Computed values

## Ba₃Pb₃Ti₅GeO₁₈ (space group Cm, monoclinic)
MPB, on r2SCAN with the gap of HSE06 results
smallest distance between the centers of two waveguides for 532 nm light: 708 nm

## LaGaN2 (space group Pbca)
MPB, on r2SCAN with the gap of HSE06 results
smallest distance between the centers of two waveguides for 532 nm light: 565 nm